PdF3 (P321), Au_Pd defect (site 1 of 2), 1 out of 9 by PBEsol+DMFT -> maximum long-time d-shell magnetic moment in the paramagnetic phase 1.200 Bohr magnetons, highest instantaneous on-site magnetic moment of the d electrons 1.567 Bohr magnetons
Mn3Fe2Si3 (P63/mcm), Ni substituting for Mn, 1 in 12 by PBEsol+DMFT -> maximum long-time d-shell magnetic moment in the paramagnetic phase 1.447 Bohr magnetons, highest instantaneous on-site magnetic moment of the d electrons 2.383 Bohr magnetons
La3Fe2N3P2 (I4/mmm), (100)-oriented surface, 3.8 Å thick film by PBEsol+DMFT -> maximum long-time d-shell magnetic moment in the paramagnetic phase 1.763 Bohr magnetons, highest instantaneous on-site magnetic moment of the d electrons 2.336 Bohr magnetons
In2CrMnO6 (P1) by PBEsol+DMFT -> maximum long-time d-shell magnetic moment in the paramagnetic phase 3.897 Bohr magnetons, highest instantaneous on-site magnetic moment of the d electrons 3.968 Bohr magnetons
RuNi7 (Fm-3m) by PBEsol+DMFT -> maximum long-time d-shell magnetic moment in the paramagnetic phase 0.433 Bohr magnetons, highest instantaneous on-site magnetic moment of the d electrons 1.589 Bohr magnetons
Ti3Nb2 (I4/mmm), H_i⁰ defect, supercell size: 25 atoms by PBEsol+DMFT -> maximum long-time d-shell magnetic moment in the paramagnetic phase 0.222 Bohr magnetons, highest instantaneous on-site magnetic moment of the d electrons 1.772 Bohr magnetons
TiCo2Al2 (I4/mmm) by PBEsol+DMFT -> maximum long-time d-shell magnetic moment in the paramagnetic phase 0.662 Bohr magnetons, highest instantaneous on-site magnetic moment of the d electrons 1.664 Bohr magnetons
AgNiPtO4 (Imma) by PBEsol+DMFT -> maximum long-time d-shell magnetic moment in the paramagnetic phase 1.504 Bohr magnetons, highest instantaneous on-site magnetic moment of the d electrons 1.693 Bohr magnetons
L21 MnCo2Sn by PBEsol+DMFT -> maximum long-time d-shell magnetic moment in the paramagnetic phase 3.511 Bohr magnetons, highest instantaneous on-site magnetic moment of the d electrons 3.668 Bohr magnetons
Cu4MnSe4 (I-42m) by PBEsol+DMFT -> maximum long-time d-shell magnetic moment in the paramagnetic phase 3.778 Bohr magnetons, highest instantaneous on-site magnetic moment of the d electrons 3.913 Bohr magnetons
6H-BaRuO3 (P63/mmc), K_Ba defect (site 1 of 2), 1 out of 6 by PBEsol+DMFT -> maximum long-time d-shell magnetic moment in the paramagnetic phase 1.359 Bohr magnetons, highest instantaneous on-site magnetic moment of the d electrons 2.041 Bohr magnetons
rutile-type NiF2, Cu_Ni defect, 1 out of 8 by PBEsol+DMFT -> maximum long-time d-shell magnetic moment in the paramagnetic phase 1.933 Bohr magnetons, highest instantaneous on-site magnetic moment of the d electrons 1.950 Bohr magnetons